Simulation summary

[PBEsol] cubic Ag1 Ga5 S8 (space group F-43m, #216): VRH shear modulus G = 20.62 GPa, VRH Young's modulus = 57.21 GPa, c11 = 91.72 GPa, c12 = 80.89 GPa, c44 = 45.95 GPa, Poisson's ratio (Voigt–Reuss–Hill average) = 0.387
[MACE-MPA-0 (machine-learned potential)] trigonal Ba1 Bi1 Cd1 H1 (space group P3m1, #156): VRH shear modulus G = 16.63 GPa, VRH Young's modulus = 42.53 GPa, c11 = 64.52 GPa, c12 = 24.98 GPa, c13 = 19.20 GPa, c33 = 41.20 GPa
[PBEsol] hexagonal Ir2 Ni1 Ti3 Zn3 (space group P-62m, #189): VRH shear modulus G = 59.46 GPa, VRH Young's modulus = 160.3 GPa, c11 = 267.9 GPa, c12 = 155.4 GPa, c13 = 130.6 GPa, c33 = 224.8 GPa
[Stillinger-Weber (force field)] trigonal Cd8 S5 Te3 (space group P3m1, #156): VRH shear modulus G = 28.55 GPa, VRH Young's modulus = 72.33 GPa, c11 = 87.90 GPa, c12 = 32.27 GPa, c13 = 31.04 GPa, c33 = 100.9 GPa
[PET-OMAD-S (machine-learned potential)] tetragonal As2 Hf1 Ru2 Zr1 (space group P-4m2, #115): VRH shear modulus G = 27.60 GPa, VRH Young's modulus = 78.24 GPa, c11 = 196.2 GPa, c12 = 134.9 GPa, c13 = 142.8 GPa, c33 = 191.3 GPa
[PBEsol] SrGa2P2 (space group R-3m): VRH shear modulus G = 45.85 GPa, VRH Young's modulus = 111.5 GPa, c11 = 135.4 GPa, c12 = 29.72 GPa, c13 = 35.05 GPa, c33 = 118.6 GPa
[MACE-MPA-0 (machine-learned potential)] tetragonal Ir2 Mo5 Ti1 (space group P-4m2, #115): VRH shear modulus G = 66.50 GPa, VRH Young's modulus = 182.4 GPa, c11 = 386.7 GPa, c12 = 145.7 GPa, c13 = 189.1 GPa, c33 = 314.3 GPa
[PBEsol] tetragonal Ge1 In4 S1 Sb2 (space group I-42m, #121): VRH shear modulus G = 20.20 GPa, VRH Young's modulus = 52.74 GPa, c11 = 62.45 GPa, c12 = 37.08 GPa, c13 = 36.09 GPa, c33 = 63.40 GPa